{"compound": "lone Co adatom on 1.5% biaxially compressed Ni(111)", "method": "RPBE", "distance to the nearest Ni atom (at its lowest site) [Å]": 2.29, "height above the clean surface's outermost atom (at its lowest site) [Å]": 1.77, "Bader charge (at its lowest site) [e]": 0.21, "magnitude of its Hirshfeld spin moment (at its lowest site) [μB]": 2.21, "energy in the hcp hollow less that in the fcc hollow [eV]": -0.013}